Sc3InAlN5 [I4mm] was studied in PET-MAD-S 1.6 (machine-learned potential), where its energy of formation equals -1.53 eV/atom.
Within RPBE+D3, Al4Cu (001) [Immm, #71] (d_slab = 14.0 Å) is found to have a density of states within about 0.2 eV of the Fermi level of 0.425 states/eV per atom.
A slab cut parallel to the (111) plane of FeNi3 (roughly 8 Å in thickness, outermost Ni sites occupied by Pd) was studied in PBE, where its mean distance to the nearest neighbour equals 2.477 Å, its height between the outermost atoms equals 6.597 Å and its distance from a replaced site to the nearest atom of the rest of the film equals 2.526 Å.
Within rVV10, SnGeO2 [P4/nmm] is found to have a lattice constant a of 3.778 Å and a lattice constant c of 9.432 Å.